formula  symmetry  theory  elastic constant C44 [GPa]  Poisson's ratio (Hill average)  longitudinal speed of sound in a polycrystal [km/s]  transverse speed of sound in a polycrystal [km/s]  elastic Debye temperature [K]
NaCa<sub>4</sub>B<sub>3</sub>N<sub>6</sub>  Im-3m, No. 229  SG4  32.75  0.267  7.571  4.268  596.9
Ba<sub>4</sub>SbTe<sub>2</sub>Cl  I4/mmm, No. 139  PET-MAD-S 1.6 (machine-learned potential)  12.19  0.237  3.297  1.937  183.3